{"compound": "clean m-HfO2(-111)", "system": "C atom (bonded to H and 2 C; one of 2 alike) of intact adsorbed thiophene, at a coverage of 0.76/nm²", "method": "r2SCAN ΔSCF on r2SCAN+rVV10 geometries", "remark": "its lab check passed, but had no case like this", "C 1s core-level binding energy (CLBE, from the surface's pre-adsorption vacuum level, aligned to one measured peak) [eV]": 290.30}
{"compound": "bare non-crystalline Al2O3", "system": "C atom (bonded to H and 2 C; C-C 1.39 Å) of intact adsorbed pyridine, at a coverage of 0.90/nm²", "method": "r2SCAN ΔSCF on r2SCAN+rVV10 geometries", "remark": "one small patch, and a learned potential made the glass; a bond of the surface opens; less sure, as electrons probably drifted into a level that the hole pulls down", "C 1s core-level binding energy (CLBE, from the surface's pre-adsorption vacuum level, aligned to one measured peak) [eV]": 292.41}
{"compound": "α-cristobalite SiO2(101) with 4.9 single silanols per nm²", "system": "C atom (in C2H9N2Si; bonded to 3 H and N; one of 2 alike) of the adsorbed product of the step O-SiH(NMe2)2* + NH3 → O-SiH(NH2)(NMe2)* + HNMe2 (earlier: SiH(NMe2)3 binds at O-H and loses NMe2 as HNMe2), coverage 0.61 per nm²", "method": "PBEsol ΔSCF on r2SCAN+rVV10 geometries", "remark": "its lab check passed, but had no case like this; the product may have lower forms", "C 1s core-level binding energy (CLBE, from the surface's pre-adsorption vacuum level, aligned to one measured peak) [eV]": 291.09}
{"compound": "hydroxylated monoclinic ZrO2 (-111) facet with 4.5 μ-OH groups per nm²", "system": "C atom (bonded to 2 H, N and C; one of 4 alike) of intact adsorbed Hf(NEtMe)4, at a coverage of 0.75/nm²", "method": "r2SCAN ΔSCF on r2SCAN+rVV10 geometries", "remark": "its lab check passed, but had no case like this; at best metastable, as a reacted form is lower; a bond of the surface opens", "C 1s core-level binding energy (CLBE, from the surface's pre-adsorption vacuum level, aligned to one measured peak) [eV]": 289.65}
{"compound": "bare Ti(0001)", "system": "C atom (in C2H6N; bonded to 3 H and N, and to 2 Ti of the surface) of reacted SiMe2(NMe2)2 (split into C4H10NSi (on Ti), 2 × H (on Ti) and C2H6N (on Ti)), coverage 0.84 per nm²", "method": "PBEsol ΔSCF on r2SCAN+rVV10 geometries", "remark": "its lab check passed, but had no case like this; other products may be lower", "C 1s binding energy (referenced to the Fermi level, calibrated to one measured line) [eV]": 285.91}
{"compound": "NH2/NH-terminated β-Si3N4(0001) with 6.0 NH2 nm⁻² and 6.0 NH nm⁻²", "system": "C atom (in C12H29N3Ta; bonded to N and 3 C) of the adsorbed product of the step N-H* + Ta(NtBu)(NEt2)3 → N-Ta(NtBu)(NEt2)2* + HNEt2, at a coverage of 0.67/nm²", "method": "PBEsol ΔSCF on r2SCAN+rVV10 geometries", "remark": "its lab check passed, but had no case like this; the product may have lower forms", "C 1s core-level binding energy (CLBE, from the surface's pre-adsorption vacuum level, aligned to one measured peak) [eV]": 290.22}
{"compound": "wurtzite (B4) ZnO with a bare (10-10) surface", "system": "C atom (in C6H14N; bonded to 3 H and C; one of 4 alike) of the adsorbed product of the step SiH3* → SiH2* + H* (earlier: SiH3(NiPr2) dissociates at its bond to NiPr2), at a coverage of 0.75/nm²", "method": "HSE06 ΔSCF on r2SCAN+rVV10 geometries", "remark": "its lab check passed, but had no case like this; the product may have lower forms", "C 1s core-level binding energy (CLBE, from the surface's pre-adsorption vacuum level, aligned to one measured peak) [eV]": 289.27}
{"compound": "Mo(110), with half a layer of O in threefold hollows (2×1)", "system": "C atom (bonded to 3 H and C; one of 4 alike) of intact adsorbed Si(OEt)4, coverage 0.89 per nm²", "method": "PBEsol ΔSCF on r2SCAN+rVV10 geometries", "remark": "its lab check passed, but had no case like this; at best metastable, as a reacted form is lower; the hole is probably overscreened in this small cell", "C 1s binding energy (referenced to the Fermi level, calibrated to one measured line) [eV]": 285.15}